DFT results

Task: estimate the r2SCAN meta-GGA result for Sc8NiGa3 (P63mc, No. 186).
Answer: electrons per atom (filled shells, Ga 4p) 2.9 and band centre from the Fermi level (filled shells, Ga 4p) -2.13 eV